First-principles data

r2SCAN predicts that SmRh2B2C (I4/mmm) has a zz component of the C electric-field-gradient tensor in its principal axis system of -2.80 ×10²¹ V/m² and a C quadrupolar asymmetry parameter η_Q of 0.00. r2SCAN+rVV10 predicts that HgGeI4 (C2/m) has a calculated band gap of 1.09 eV. r2SCAN gives LaScGeO5 (C2/c) an average Bader volume per La atom of 18.7 Å3, an average Bader volume per Sc atom of 8.4 Å3, an average Bader volume per Ge atom of 7.9 Å3 and an average Bader volume per O atom of 14.6 Å3. r2SCAN+rVV10 shifted to the HSE06 gap predicts that KLiTlCl3 (P21/m) has a n(0) of 1.72, an ion-clamped dielectric constant of 2.96, a 589 nm refractive index of 1.76, a birefringence in the long-wavelength limit of 0.035, a Δn at 589 nm of 0.039 and an Abbe number V_d of 29. HSE06 predicts that KAg2F4 (C2/c) has a maximum absolute site-projected moment within Ag spheres of 0.57 Bohr magnetons and a maximum absolute site-projected moment within F spheres of 0.10 Bohr magnetons. r2SCAN gives PaFeSi (Cmcm) a maximum ρλ over the transport axes of 20.7 ×10⁻¹⁶ Ω m². r2SCAN predicts that AuSn4SeS2 (P2/m) has an ε_2^inter(3 eV) of 16 and an ε_2^inter(5 eV) of 5.7. r2SCAN predicts that Au3Cd (I4/mmm) has an average Bader volume per Au atom of 19.1 Å3 and an average Bader volume per Cd atom of 14.9 Å3.